Computed values

## γ-titanium monohydride (P4_2/mmc, No. 131), r2SCAN-relaxed structure
HSE results
remark: the lattice has imaginary phonons at 295 K in one or more functionals
product of bulk resistivity and electron mean free path for current along a, with constant mean free path: 32.1 ×10⁻¹⁶ Ω m²
ρλ along the c axis at constant λ: 10.4 ×10⁻¹⁶ Ω m²
constant-mean-free-path ρλ (harmonic mean over the three principal axes): 18.9 ×10⁻¹⁶ Ω m²

## HF2⁻-induced Si–O bond scission in Si(CH3)(OH)2–OSi(OH)3 (low-k OSG cluster model) in aqueous solution, extra explicit waters: 3, etchant: 1 M, mechanism: associative
ωB97M-V/C-PCM//B3LYP-D4 results
remark: this method missed its lab check; the change with temperature is unreliable
log10 of the Eyring rate constant per bond (s⁻¹) at 80 °C and 1 M etchant: 3.9

## gold (Fm-3m, No. 225), unsupported Ø 0.77 nm nanowire with [111] axial orientation, made, temperature 300 K, axial current flow, 19 atoms in the 1D unit cell
PBEsol on rescaled r2SCAN geometries results
remark: not checked against measurements; partly reconstructed from the ideal cut
ballistic electrical conductance for a chemical potential shift of -0.2 eV: 3.33 G₀
ballistic electrical conductance for a chemical potential shift of -0.1 eV: 3.37 G₀
ballistic electrical conductance for a chemical potential shift of +0.1 eV: 3.96 G₀
ballistic electrical conductance for a chemical potential shift of +0.2 eV: 4.00 G₀

## gas-phase dissociative ionization e⁻ + PCl2(OiPr) → PCl2⁺ + OiPr + 2 e⁻
PBE0-D3(BJ)//ωB97X-D3(BJ) results
remark: not checked against measurements
minimum energy thermochemically required for the reaction at 0 K: 12.32 eV

## HF2⁻-mediated Si–Ge bond scission in the SiGe model cluster Si(GeH3)2(OH)-GeH3 in water, extra explicit waters: 3, etchant: 1 M, mechanism: associative
ωB97M-V/C-PCM//B3LYP-D4 results
remark: this method missed its lab check
Gibbs energy ΔG of the post-reactive complex relative to the reactants at infinite separation (25 °C): -54.6 kJ mol⁻¹

## Cu(100) slab, initially bare, with Cl surface coverage of 1.0 atoms per square nanometre, reaction 1/2 Cl2(g) → Cl(surface), cell area 1.01 nm²
RPBE//r2SCAN+rVV10 results
remark: r2SCAN+rVV10 missed its lab check
integral reaction energy at this coverage, averaged from zero coverage: -1.63 eV

## the reaction RuO(CH2CHCHCH2)* → Ru(CH2CHCHCH2)* + O* on Ru(10-11)
RPBE//rev-vdW-DF2 results
remark: this method puts whole depositions too far uphill
energy of reaction with all species adsorbed separately: -0.29 eV

## gaseous AlBrI2, name: bromodiiodoaluminium
ωB97X-D3(BJ) results
ZPE: 0.091 eV

## layered Ruddlesden-Popper perovskite Ba2TiO4, stress-free, space group Cmcm
r2SCAN+rVV10 results
remark: not checked against measurements; functionals give different space groups
mean Ba–X distance (X = bonded atom): 2.793 Å
shortest nearest-neighbour bond length at Ba sites: 2.739 Å
CN_eff(Ba): 8.9
largest deviation of Ba from its ideal lattice site: 0.04 Å
mean Ti–X distance (X = bonded atom): 1.980 Å
shortest nearest-neighbour bond length at Ti sites: 1.927 Å

## (010) surface of YF3, reaction Y* + 3 F* + TMEDA(g) → Y vacancy + YF3(TMEDA)(g) (TMEDA = tetramethylethylenediamine) at a top Y atom (originally bonded to 8 F), cell area 1.66 nm²
ωB97M-V//r2SCAN+rVV10 results
remark: not checked against measurements
energy change of the overall reaction per etched atom: 4.34 eV

## Na + Zn system (two neutral atoms in free space), b = 0 trajectory on the lowest electronic state found, as a function of relative translational energy
scalar-relativistic r2SCAN results
remark: not checked against measurements
classical turning point at 1 eV: 2.141 Å
classical turning point at 3 eV: 1.813 Å
classical turning point at 10 eV: 1.421 Å
classical turning point at 30 eV: 1.129 Å
classical turning point at 100 eV: 0.872 Å
classical turning point at 300 eV: 0.646 Å

## AlN (P63mc), I2 stacking fault on (0001), with 2×10²⁰ free electrons per cm³
r²SCAN results
excess volume per unit fault area, ΔV/A: 0.046 Å

## nonpolar orthorhombic Pbcn polymorph of ZrO2 at an Sn cation fraction of 25%, fully relaxed Zr24Sn8O64 supercell, one special quasi-random structure
r²SCAN results
remark: not checked against measurements
energy referenced to the polar Pca21 structure: -17.5 meV per formula unit

## Pd2Al3 (P-3m1), stoichiometric crystal
RPBE + transition-state theory with r2SCAN vibrations results
remark: the same calculation in r2SCAN missed its lab check on diffusion in compounds; a lower path may exist
local Arrhenius slope −kB ∂ln D/∂(1/T) at 300 °C for net-transport, non-tracer D of Al within the basal plane: 1.30 eV
log10 D of Al (D in cm²/s, net transport, not tracer) at 100 °C, perpendicular to the c axis: -18.3
log10 D of Al (D in cm²/s, net transport, not tracer) at 300 °C, perpendicular to the c axis: -12.2
log10 D of Al (D in cm²/s, net transport, not tracer) at 400 °C, perpendicular to the c axis: -10.5

## gaseous YCp, name: (cyclopentadienyl)yttrium
ωB97X-D3(BJ) results
remark: a ground state's spin is unsure
Hirshfeld charge of the yttrium atom: 0.20 e
Cp ligand charge (Hirshfeld): -0.20 e

## F + S system (two neutral atoms in free space), lowest-energy state found, classical scattering from the repulsive branch, F incident on S at rest, as a function of laboratory energy
scalar-relativistic r2SCAN results
remark: not checked against measurements
nuclear stopping cross-section εn at an incident energy of 159 eV: 152 eV Å²
nuclear stopping cross-section εn at an incident energy of 478 eV: 275 eV Å²
nuclear stopping cross-section εn at an incident energy of 1593 eV: 391 eV Å²
nuclear stopping cross-section εn at an incident energy of 4778 eV: 468 eV Å²

## breaking of the Si-O bond in a cluster model of SiGe oxide, SiF3-OGe(OH)3, on reaction with H3PO4 in the aqueous phase, extra explicit waters: 3, etchant: 1 M, mechanism: associative
ωB97M-V/C-PCM//B3LYP-D4 results
remark: this method missed its lab check
free energy of activation ΔG_act (25 °C, max. rise from reactants or any prior minimum): 42.5 kJ mol⁻¹
log10 of the Eyring rate constant per bond (s⁻¹) at 25 °C and 1 M etchant: 5.4

## gas-phase dissociation (CH2SiH2)3 → C3H11Si3 (SMILES [CH]1[SiH2]C[SiH2]C[SiH2]1) + H, parent molecule: 1,3,5-trisilacyclohexane
B2GP-PLYP-D3(BJ)//ωB97X-D3(BJ) results
remark: not checked against measurements
ΔE_diss(0 K): 4.12 eV

## elemental rhodium (Fm-3m, No. 225), tensile loading in the [100] direction, uniaxial stress state
r²SCAN results
remark: run without spin, though a magnetic state lies lower at the highest stress
separation of the neighboring rhodium atoms pulled apart most under tensile loading to 0% strain: 2.687 Å
separation of the neighboring rhodium atoms pulled apart most under tensile loading to 1% strain: 2.697 Å
separation of the neighboring rhodium atoms pulled apart most under tensile loading to 2.5% strain: 2.711 Å
separation of the neighboring rhodium atoms pulled apart most under tensile loading to 5% strain: 2.738 Å
separation of the neighboring rhodium atoms pulled apart most under tensile loading to 7.5% strain: 2.765 Å
separation of the neighboring rhodium atoms pulled apart most under tensile loading to 10% strain: 2.793 Å

## fluorite-type AuIn2, r2SCAN-relaxed structure
PBEsol + Boltzmann transport with a constant relaxation time results
remark: the same calculation in r2SCAN missed its lab check on Hall coefficients for a constant mean free path
ordinary RH (295 K, B → 0): 0.752 ×10⁻¹⁰ m³/C

## a-InGaZnO (In:Ga:Zn = 1:3:2), In atom (with a share of the trapped electrons; neighbours O at 2.06, 2.17, 2.24 and 2.43 Å; nearest metal Ga at 2.57 Å; 4.96 Å from the defect) at an O vacancy holding one H (charge -1; as H on metal; the missing O was bonded to 2 Ga and 1 Zn; nearest metals Zn at 1.9 Å, Ga at 2.0 Å, Ga at 2.7 Å, Ga at 3.2 Å and In at 3.4 Å)
r²SCAN results
remark: not checked against measurements; a learned potential made the glass; metals trap two of the electrons, and in HSE06 such forms are almost never as stable as charge +1; without the cell's charged background, about 0.2 eV higher per unit of positive charge; with the core hole its sign may differ
initial-state In 1s binding energy relative to the average for indium in the defect-free film: -0.02 eV
initial-state ΔBE(In 1s) vs. the same atom without the defect: -0.42 eV

## reaction Rh(Me-amd)(CO)2* → Rh(Me-amd)(CO)* + CO* on Si-terminated MnP-type RhSi(011) (axes b < a < c), Me-amd: N,N'-dimethylacetamidinate
optB88-vdW//rev-vdW-DF2 results
remark: this method puts whole depositions too far uphill
energy of reaction with all species adsorbed separately: -0.16 eV

## Ge6Rh7Sc4 (Im-3m, No. 229), r2SCAN-relaxed structure
LAK + Boltzmann transport with a constant mean free path results
remark: the same calculation in r2SCAN missed its lab check
ordinary RH (295 K, B → 0): 4.86 ×10⁻¹⁰ m³/C

## Li + C system (two neutral atoms in free space), lowest electronic state obtained, classical binary collision, repulsive part of the potential only, energy in the centre-of-mass frame
scalar-relativistic PBE0 results
remark: not checked against measurements
diffusion cross section at 100 eV: 0.745 Å²
diffusion cross section at 300 eV: 0.322 Å²
diffusion cross section at 1000 eV: 0.101 Å²
diffusion cross section at 3000 eV: 0.0259 Å²